First-principles data

Calculations on a surface Ir atom (bonded to 9 Ir, and to N of the adsorbate; 0.1 Å above the adsorbate-free surface's top heavy atom) beside intact adsorbed HNMe2 on pristine iridium (111) substrate (coverage 0.98 × 10¹⁴ cm⁻²) with r²SCAN on r²SCAN+rVV10 geometries yield an atoms-in-molecules (AIM) charge on Ir in the ground state of 0.11 e and a final-state partial charge on Ir from Bader analysis, including the charge of the core hole of -0.05 e.